Calculated properties

Calculations on AgPt5Si (No. 123) with HSE06 (remark: not checked against measurements) yield a Fermi surface area (both spin channels included) of 34.8 Å⁻², an average Fermi velocity of 7.66 ×10⁵ m/s and a DOS at E_F of 0.540 states/(eV atom).
With r2SCAN, we obtain for C49 zirconium disilicide (remark: not checked against measurements) a Fermi surface area (both spin channels included) of 12.7 Å⁻², an average Fermi velocity of 6.86 ×10⁵ m/s and a DOS at E_F of 0.206 states/(eV atom).
Calculations on MnP-type rhodium silicide with r2SCAN (remark: not checked against measurements) yield a Fermi surface area (both spin channels included) of 10.7 Å⁻², an average Fermi velocity of 3.74 ×10⁵ m/s and a DOS at E_F of 0.266 states/(eV atom).
With r2SCAN + spin-orbit coupling, we obtain for aluminum (remark: not checked against measurements) a Fermi surface area (both spin channels included) of 57.5 Å⁻², an average Fermi velocity of 16.6 ×10⁵ m/s and a DOS at E_F of 0.374 states/(eV atom).
Calculations on Ta3B2 (No. 127) with r2SCAN (remark: not checked against measurements) yield a Fermi surface area (both spin channels included) of 20.2 Å⁻², an average Fermi velocity of 7.00 ×10⁵ m/s and a DOS at E_F of 0.243 states/(eV atom).
Calculations on Nb2B3 (No. 63) with r2SCAN + spin-orbit coupling (remark: not checked against measurements) yield a Fermi surface area (both spin channels included) of 28.2 Å⁻², an average Fermi velocity of 7.03 ×10⁵ m/s and a DOS at E_F of 0.271 states/(eV atom).
With HSE06, we obtain for Be2Ta3 (No. 127) (remark: not checked against measurements) a Fermi surface area (both spin channels included) of 31.8 Å⁻², an average Fermi velocity of 5.37 ×10⁵ m/s and a DOS at E_F of 0.558 states/(eV atom).
Calculations on AlMgSi (No. 62) with r2SCAN (remark: not checked against measurements) yield a Fermi surface area (both spin channels included) of 20.7 Å⁻², an average Fermi velocity of 9.86 ×10⁵ m/s and a DOS at E_F of 0.250 states/(eV atom).
Calculations on In2IrLi (No. 225) with HSE06 (remark: not checked against measurements) yield a Fermi surface area (both spin channels included) of 31.4 Å⁻², an average Fermi velocity of 11.3 ×10⁵ m/s and a DOS at E_F of 0.305 states/(eV atom).
With TASK, we obtain for L12 ScGa3 (Pm-3m) (remark: not checked against measurements) a Fermi surface area (both spin channels included) of 32.4 Å⁻², an average Fermi velocity of 10.1 ×10⁵ m/s and a DOS at E_F of 0.395 states/(eV atom).
With r2SCAN + spin-orbit coupling, we obtain for Al3Ni5 (No. 65) (axes labelled so that a is shorter than b) (remark: not checked against measurements) a Fermi surface area (both spin channels included) of 24.3 Å⁻², an average Fermi velocity of 4.25 ×10⁵ m/s and a DOS at E_F of 0.474 states/(eV atom).
With PBEsol, we obtain for indium (No. 139) (remark: not checked against measurements) a Fermi surface area (both spin channels included) of 41.8 Å⁻², an average Fermi velocity of 16.5 ×10⁵ m/s and a DOS at E_F of 0.410 states/(eV atom).
Calculations on B2 AlPd with RPBE (remark: not checked against measurements) yield a Fermi surface area (both spin channels included) of 36.9 Å⁻², an average Fermi velocity of 10.7 ×10⁵ m/s and a DOS at E_F of 0.323 states/(eV atom).
With LAK, we obtain for Heusler AlScCu2 (remark: not checked against measurements) a Fermi surface area (both spin channels included) of 23.7 Å⁻², an average Fermi velocity of 6.70 ×10⁵ m/s and a DOS at E_F of 0.351 states/(eV atom).
Calculations on niobium monosulfide (No. 187) with RPBE (remark: not checked against measurements) yield a Fermi surface area (both spin channels included) of 37.5 Å⁻², an average Fermi velocity of 5.88 ×10⁵ m/s and a DOS at E_F of 0.690 states/(eV atom).
Calculations on RhPb (P6/mmm) with LAK (remark: not checked against measurements; the lattice has imaginary phonons at 295 K in one or more functionals) yield a Fermi surface area (both spin channels included) of 19.8 Å⁻², an average Fermi velocity of 8.53 ×10⁵ m/s and a DOS at E_F of 0.322 states/(eV atom).
Calculations on InPtLi2 (No. 216) with LAK (remark: not checked against measurements) yield a Fermi surface area (both spin channels included) of 32.4 Å⁻², an average Fermi velocity of 10.3 ×10⁵ m/s and a DOS at E_F of 0.332 states/(eV atom).
Calculations on Ti3B4 (No. 71) with LAK (remark: not checked against measurements) yield a Fermi surface area (both spin channels included) of 21.5 Å⁻², an average Fermi velocity of 4.96 ×10⁵ m/s and a DOS at E_F of 0.282 states/(eV atom).
Calculations on L12 Rh3Zr (No. 221) with RPBE (remark: not checked against measurements) yield a Fermi surface area (both spin channels included) of 41.2 Å⁻², an average Fermi velocity of 5.10 ×10⁵ m/s and a DOS at E_F of 0.947 states/(eV atom).
With PBEsol, we obtain for D022 tantalum trialuminide (No. 139) (Al3Ti-type structure) (remark: not checked against measurements) a Fermi surface area (both spin channels included) of 5.69 Å⁻², an average Fermi velocity of 4.48 ×10⁵ m/s and a DOS at E_F of 0.198 states/(eV atom).
Calculations on ordered PtCd0.5Zn0.5 (No. 123) with HSE06 (remark: not checked against measurements) yield a Fermi surface area (both spin channels included) of 25.5 Å⁻², an average Fermi velocity of 14.1 ×10⁵ m/s and a DOS at E_F of 0.189 states/(eV atom).
Calculations on Co2YSi2 (No. 139) with r2SCAN + spin-orbit coupling (remark: not checked against measurements) yield a Fermi surface area (both spin channels included) of 20.5 Å⁻², an average Fermi velocity of 5.05 ×10⁵ m/s and a DOS at E_F of 0.421 states/(eV atom).
Calculations on half-Heusler SnAuMg with r2SCAN (remark: not checked against measurements) yield a Fermi surface area (both spin channels included) of 25.5 Å⁻², an average Fermi velocity of 11.3 ×10⁵ m/s and a DOS at E_F of 0.330 states/(eV atom).
Calculations on MnP-type IrSi (Pnma) with RPBE (remark: not checked against measurements; the lattice has imaginary phonons at 295 K in one or more functionals) yield a Fermi surface area (both spin channels included) of 18.7 Å⁻², an average Fermi velocity of 4.64 ×10⁵ m/s and a DOS at E_F of 0.391 states/(eV atom).
Calculations on L10 ZnNi with HSE06 (remark: not checked against measurements) yield a Fermi surface area (both spin channels included) of 30.9 Å⁻², an average Fermi velocity of 11.3 ×10⁵ m/s and a DOS at E_F of 0.200 states/(eV atom).
Calculations on calcium nickel nitride (No. 131) with r2SCAN (remark: not checked against measurements) yield a Fermi surface area (both spin channels included) of 21.9 Å⁻², an average Fermi velocity of 4.69 ×10⁵ m/s and a DOS at E_F of 0.426 states/(eV atom).